crystal & symmetry & system & method & result \\
\hline
Pt$_2$Ni$_2$GeSi$_3$ & Pm, #6 & -1.6% uniaxial strain parallel to [010] & PBE & cell volume per atom 14 Å^3/atom \\
ScGaO$_3$ & P3m1, #156 & - & PBE+D3(BJ) & cell volume per atom 12 Å^3/atom \\
P-WCu$_2$S$_4$ & - & - & LDA & relative permittivity ε$_r$ (electronic contribution, averaged over directions) 6.510 \\
HfTi2NbN4 & P4mm & +0.75% biaxial strain in the (100) plane & PET-MAD-S 1.6 (machine-learned potential) & cell volume per atom 11 Å^3/atom \\